With optB88-vdW, we obtain for Bi substituting for Ta in 2H-TaS2 (P63/mmc) (25% Bi) an electronic density of states near the Fermi level (within about 0.4 eV) of 0.675 states/eV per atom.

Calculations on CoRhNi2Cu3 (P2_1/m, no. 11) with r²SCAN yield an electronic density of states near the Fermi level (within about 0.4 eV) of 0.791 states/eV per atom, a DOS spin polarization near EF of -53.70 %, a largest local spin magnetic moment μ_spin of 2.008 μ_B and a mixing enthalpy with respect to R-3m Co2Ni2Cu3 and R-3m Rh2Ni2Cu3 of 0.145 meV atom⁻¹.

With optB88-vdW, we obtain for substitutional Ir on the Ti site (IrTi) in cubic titanium trialuminide (x_Ir = 25%) an electronic density of states near the Fermi level (within about 0.4 eV) of 0.438 states/eV per atom.

Calculations on Cu substituting for Ni (site 2 of 3) in Y2Ni4ZnAs3 (C222) (1 in 12) with r²SCAN yield an electronic density of states near the Fermi level (within about 0.4 eV) of 0.483 states/eV per atom.

Calculations on a neutral Se antisite on the Rh site (SeRh) in LaRh6Se8 (R-3, no. 148) (30-atom supercell) with GGA-PBEsol yield an electronic density of states near the Fermi level (within about 0.4 eV) of 0.482 states/eV per atom.

With vdW-DF-C09, we obtain for Hg substituting for Ga in YPd8Ga4 (C2/m) (1 in 8) an electronic density of states near the Fermi level (within about 0.4 eV) of 0.404 states/eV per atom.

Calculations on Y2Rh3Si (P6_3/mmc, no. 194) with SG4 yield an electronic density of states near the Fermi level (within about 0.4 eV) of 0.513 states/eV per atom.

With GGA-PBEsol, we obtain for CaYPd5Ge2 (P4/mmm, no. 123) an electronic density of states near the Fermi level (within about 0.4 eV) of 0.480 states/eV per atom.